DFT results

Crystal & Symmetry & System & Method & Calculated band gap [eV] & expt. \\
\hline
Sc2Mn3ZnCd3 & Cm & - & HISS & 0.00 & - \\
monoclinic AgBrCl & P2$_1$/m & nanosheet, 1L nanosheet & HSE12s+SOC & 0.00 & - \\
scheelite-type potassium pertechnetate(001) surface & - & thickness t = 12.6 Å & r²SCAN & 3.74 & - \\
rhombohedral intermetallic FeCo$_2$Ni$_2$(11-20) surface & R3m & thickness t = 4.9 Å & DFT-LDA & 0.00 & - \\
cubic intermetallic PtRh$_3$Al$_4$ & Im-3m & - & r²SCAN & 0.00 & - \\
cubic lithium nickel silicide (LiNi$_2$Si) & Fm-3m & (110) slab, thickness t = 5.8 Å & HISS & 0.00 & - \\
tetragonal intermetallic TiNi$_8$(100) surface & I4/mmm & thickness t = 11.1 Å & r²SCAN & 0.00 & - \\
monoclinic strontium tantalum fluoride (SrTaF$_7$) & P2$_1$/m & (010) slab, thickness t = 7.2 Å & HSE12s & 8.58 & - \\
LaYO2 & - & (11-20) film, about 13 Å thick (on the ordered crystal's own axes), with Sc for the outermost La & GGA-PBEsol & 0.00 & - \\
Fe6GeGa & P-6m2 & - & r²SCAN & 0.00 & - \\
hexagonal intermetallic Y$_3$Au$_5$(10-10) surface & P-62m & thickness t = 12.6 Å & r²SCAN & 0.00 & - \\
MoPd2Ge3 & Pmc21 & (010) surface, 9.3 Å film & HSE12s & 0.00 & - \\
Pd5Ag4Zn & P4/mmm & (110) surface, 8.0 Å film & HSE & 0.00 & - \\
orthorhombic intermetallic Pt$_5$Cu$_6$Zn(001) surface & Immm & thickness t = 11.4 Å & r²SCAN & 0.00 & - \\
hexagonal intermetallic La$_3$Pt$_2$CuIn$_3$ & P-62m & - & HSE & 0.00 & - \\
SrPt2ZnGe & I-4m2 & (100) surface, 10.8 Å film & HISS & 0.00 & - \\
trigonal barium bismuth oxide (BaBi$_2$O$_6$) & P-31m & - & HSE & 2.76 & optical gap 2.6 eV (diffuse reflectance) \\
monoclinic intermetallic Pt$_3$Au$_2$Cu$_4$(100) surface & C2/m & thickness t = 4.0 Å & BEEF-vdW & 0.00 & - \\
tetragonal AuBr$_4$Cl$_2$CuRb$_2$ & I4/mmm & - & r²SCANh & 0.93 & - \\
orthorhombic ordered CaPdAs$_{0.25}$P$_{0.75}$ & Fmm2 & - & PBEsol+DMFT & 0.00 & - \\
intermetallic Nb$_2$Au & - & (100)-cut slab, thickness ≈ 8 Å, W substituted for the outermost Nb & HSE & 0.00 & - \\
A15 V3Pd & Pm-3n & - & r²SCAN & 0.00 & band gap 0 eV (A15, a metal, no gap) \\
rhombohedral lead tin selenide (PbSnSe$_2$) & R3m & - & rVV10 & 0.60 & - \\
monoclinic ordered Zn$_{0.625}$Cd$_{0.375}$S & Cm & - & HSE & 2.81 & - \\